First-principles data

r²SCAN predicts that C12 Cd1 Na1 (#191) (remark: doubtful: it includes the strain energy of another functional's geometry) has a formation energy of -0.03 eV/atom.

vdW-DF-C09 predicts that ordered In0.25Ga0.75Sb (#160) (at a pressure of 2 GPa) has a mean atomic volume of 29.6 Å^3/atom.